Calculated properties

| compound | symmetry | functional | remark | E_f [eV per atom] | expt. |
|---|---|---|---|---|---|
| cadmium silicon diarsenide (CdSiAs₂) | R3m | PET-MAD-S 1.6 (machine-learned potential) | - | -0.03 | CdSiAs2 (I-42d): formation enthalpy = -74.5 kJ/mol |
| chalcopyrite zinc germanium diarsenide | I4̄2d | r2SCAN | - | -0.23 | formation enthalpy = -73.2 kJ/mol |
| SnMoTe₄ | P3m1 | LAK | doubtful: it includes the strain energy of another functional's geometry | 0.15 | - |
| VGaC₂ | R3m | PET-MAD-S 1.6 (machine-learned potential) | - | 0.26 | - |
| ScBi2SbSe6 | R3m | LDA | - | -0.64 | - |
| PbHgTe₂ | P4/mmm | vdW-DF2 | - | -0.22 | - |
| Ga₃InN₄ | Pm | PET-MAD-S 1.6 (machine-learned potential) | - | -0.49 | - |
| AlSc₂LaN₄ | P2/m | PET-OMAD-S (machine-learned potential) | - | -1.35 | - |